{"formula": "(10-17)-oriented rhombohedral InSn3Sb surface", "sg": "R-3m, rhombohedral", "xc": "r2SCAN+rVV10", "γ_surf [J m-2]": 0.7}
{"formula": "cubic Cu8Si", "sg": "Fm-3m, cubic", "case": "compare: mixture", "xc": "RPBE against the same mixture relaxed again", "energy above the competing-phase mixture (RPBE) [meV per atom]": 26}
{"formula": "triclinic B2TeS2", "sg": "P1, triclinic", "xc": "r2SCAN+rVV10", "cell volume per atom [Å³/atom]": 19}
{"formula": "Fe2Se3", "sg": "R-3c", "xc": "HSE06 hybrid DFT", "calculated minimum vertical gap between the valence and conduction bands [eV]": 1.25}
{"formula": "hexagonal CuFeSc2O5", "sg": "P-6m2, hexagonal", "xc": "r2SCANh", "largest atom-resolved magnetic moment [Bohr magnetons]": 3.78, "volume magnetization μ_0M [T]": 0.00, "energy of the lowest non-ferromagnetic order relative to the ferromagnetic state [meV per magnetic atom]": -255}
{"formula": "triclinic Y3MnO6", "sg": "P-1, triclinic", "xc": "r2SCAN+U", "ΔH_f [eV atom⁻¹]": -3.5}
{"formula": "(0001)-oriented rhombohedral TiNiGe surface", "sg": "R3m, rhombohedral", "case": "alternative termination, non-spin-polarized", "xc": "r2SCAN meta-GGA", "γ_surf [J m-2]": 2.0}
{"formula": "orthorhombic MnNb2N3", "sg": "Cmcm, orthorhombic", "xc": "r2SCAN meta-GGA", "largest atom-resolved magnetic moment [Bohr magnetons]": 3.83, "volume magnetization μ_0M [T]": 0.00, "modulus of the electron spin polarization P(E_F) [%]": 0.00, "energy of the lowest non-ferromagnetic order relative to the ferromagnetic state [meV per magnetic atom]": -118}
{"formula": "rhombohedral Mn6WO12", "sg": "R-3, rhombohedral", "xc": "HSE06 hybrid DFT", "total magnetic moment per atom [μB per atom]": 0.0}
{"formula": "monoclinic Cu5Ti5Ta4NbO25", "sg": "P21, monoclinic", "xc": "r2SCAN meta-GGA", "ΔH_f [eV atom⁻¹]": -2.6}
{"formula": "orthorhombic ordered Cd0.4Zn0.6O", "sg": "Cmc21, orthorhombic", "xc": "r2SCAN meta-GGA", "calculated density [g/cc]": 6.78, "energy relative to the most stable decomposition products [meV per atom]": 28, "E_coh [eV atom⁻¹]": 3.53}
{"formula": "tetragonal LaRhGa4Ge2", "sg": "P4/mmm, tetragonal", "xc": "r2SCAN+DMFT at 600 K with a fixed double counting", "smaller of the magnetic-ion shares of the valence and conduction band edge states in DMFT, taken as 0 when no gap exists or a wide band sets it [%]": 0.00}
{"formula": "tetragonal SrV3Si2", "sg": "P4/mmm, tetragonal", "xc": "r2SCAN meta-GGA", "total magnetic moment per atom [μB per atom]": 0.0}
{"formula": "trigonal MgGa2C2", "sg": "P-3m1, trigonal", "xc": "r2SCAN meta-GGA", "ΔH_f [eV atom⁻¹]": 0.3}
{"formula": "orthorhombic FeNiB", "sg": "Fmmm, orthorhombic", "xc": "r2SCAN meta-GGA", "ΔH_f [eV atom⁻¹]": -0.3}
{"formula": "orthorhombic Ca3Al2As4", "sg": "Pnnm, orthorhombic", "xc": "r2SCAN+rVV10", "total magnetic moment per atom [μB per atom]": 0.0}
{"formula": "TiTcO4", "sg": "P-421m", "xc": "r2SCAN meta-GGA", "energy of the lowest non-altermagnetic order relative to the lowest altermagnetic order [meV per magnetic atom]": -1.4}
{"formula": "monoclinic Sc2B3N5", "sg": "C2, monoclinic", "xc": "r2SCAN meta-GGA", "total magnetic moment per atom [μB per atom]": 0.0}
{"formula": "(1 1 1)-oriented cubic FeNi surface", "sg": "Fd-3m, cubic", "xc": "DFT (PBEsol)", "γ_surf [J m-2]": 2.3}
{"formula": "hexagonal Mn3Al", "sg": "P63/mmc, hexagonal", "xc": "r2SCAN meta-GGA", "ΔH_f [eV atom⁻¹]": -0.2}
{"formula": "orthorhombic Ti4Mn4Al", "sg": "Pmma, orthorhombic", "xc": "DFT (PBEsol)", "cell volume per atom [Å³/atom]": 13}
{"formula": "Zr2GeO6", "sg": "C2/c", "xc": "r2SCAN meta-GGA", "cell volume per atom [Å³/atom]": 11}
{"formula": "Ti15MnC13", "sg": "R3m", "case": "double counting: fixed, bands: r2scan, kelvin: 600", "xc": "r2SCAN+DMFT at 600 K with a fixed double counting", "smaller of the magnetic-ion shares of the valence and conduction band edge states in DMFT, taken as 0 when no gap exists or a wide band sets it [%]": 0.00}
{"formula": "ScGa2CrSe6", "sg": "Cm", "xc": "r2SCAN+rVV10", "ΔH_f [eV atom⁻¹]": -1.0}
{"formula": "Cu2GaS3", "sg": "Cc", "xc": "r2SCAN meta-GGA", "bulk modulus K [GPa]": 86}
{"formula": "Co13Ni10B6", "sg": "Fm-3m", "xc": "r2SCAN meta-GGA", "largest atom-resolved magnetic moment [Bohr magnetons]": 1.96, "volume magnetization μ_0M [T]": 0.96, "modulus of the electron spin polarization P(E_F) [%]": 50, "energy of the lowest non-ferromagnetic order relative to the ferromagnetic state [meV per magnetic atom]": 41}
{"formula": "orthorhombic KAuO2", "sg": "Cmcm, orthorhombic", "xc": "r2SCAN meta-GGA", "bulk modulus K [GPa]": 36}
{"formula": "monoclinic SbO2", "sg": "C2, monoclinic", "xc": "r2SCAN meta-GGA", "ΔH_f [eV atom⁻¹]": -1.3, "lab value": "Sb2O4 (phase not stated): formation enthalpy -213 kcal/mol (298 K)"}
{"formula": "LaCoGe", "sg": "I41md", "case": "(110) surface", "xc": "r2SCAN meta-GGA", "γ_surf [J m-2]": 1.1}
{"formula": "SmAgUO5", "sg": "R-3m", "xc": "r2SCAN meta-GGA", "cell volume per atom [Å³/atom]": 13}
{"formula": "rhombohedral Y3RuSb4", "sg": "R-3m, rhombohedral", "xc": "r2SCAN+rVV10", "ΔH_f [eV atom⁻¹]": -1.0}
{"formula": "orthorhombic MgScZrN3", "sg": "Imm2, orthorhombic", "xc": "r2SCAN meta-GGA", "bulk modulus K [GPa]": 203}